Simulation summary

Interstitial H (charge -1; 8.8 Å into the Si from the interface; nearest its centre are H at 0.0 Å, Si at 1.7 Å and Si at 2.4 Å) in a stack of SiO2 on Si(001) under 1.5% biaxial tension was studied in PBEsol on HSE06 geometries (remark: atoms' shifts narrowly missed their lab check; one small model of the interface), where its initial-state Si 2p binding-energy shift caused by the defect (mean over 2 atoms 3.0 Å from the defect's centre) equals -0.27 eV, its initial-state Si 2p binding-energy shift caused by the defect (one atom 4.2 Å from the defect's centre) equals -0.48 eV, its initial-state Si 2p binding-energy shift caused by the defect (mean over 2 atoms 4.3 Å from the defect's centre) equals -0.27 eV and its initial-state Si 2p binding-energy shift caused by the defect (mean over 3 atoms 4.4 Å from the defect's centre) equals -0.25 eV.